Simulation summary

crystal  functional  remark  dissociation energy at 0 K [eV]
the gas-phase dissociation GaMe(OH)⁺ → GaMe + OH⁺  ωB97M-V//ωB97X-D3(BJ)  not checked against measurements  9.12